DFT results

- rutile germanium oxide, V_Ge–Si_Ge center, charge -3, spin 1/2, about C1 symmetry, nucleus: Ge with 6 O at 1.77 to 1.95 Å, 3.55 Å from the atom with the most spin: r²SCAN on HSE06 geometries (remark: the isotropic part lacks core polarization) isotropic ⁷³Ge hyperfine coupling a 1.03 MHz, axial ⁷³Ge hyperfine coupling b (A∥ = a + 2b) -0.05 MHz
- alpha-quartz SiO2 in P3221, Ge on Si's site next to interstitial Cu, in its lowest form at each charge: HSEsol (remark: not checked against measurements) transition level above valence band (+2/+1) 1.52 eV, pressure coefficient of the transition level's height above the valence band (+2/+1) 60 meV/GPa, pressure coefficient of the transition level's depth below the conduction band (+2/+1) 44 meV/GPa
- dissociation of surface-bound cyclo[CH(SiI₃)CHCHCHCH] into cyclo[CH(SiI₂)CHCHCHCH]* and I* on Mo₅Si₃(110) terminated by Si: harmonic transition-state theory on rev-vdW-DF2 (remark: this method missed its lab check on barriers; an earlier saddle may be higher) log10 of the forward rate constant in s⁻¹ (200 °C) 8.7, log10 of the forward rate constant in s⁻¹ (300 °C) 9.5, log10 of the forward rate constant in s⁻¹ (400 °C) 10.1, log10 of the backward rate constant in s⁻¹ (300 °C, per site at unit coverages) -7.1, log10 of the reaction probability per collision from the gas (300 °C) 0.0
- the aqueous cleavage of the B-O bond of BF2-OSi(OH)3 (a cluster model of borosilicate glass) by water (helped by NH3), 3 further explicit waters, etchant at 1 mol/L, associative path: ωB97M-V/C-PCM//B3LYP-D4 (remark: this method missed its lab check; the change with temperature is unreliable; rough, as its top isn't a saddle) log10 of the Eyring rate per bond in s⁻¹ (80 °C, 1 mol/L of etchant) 0.8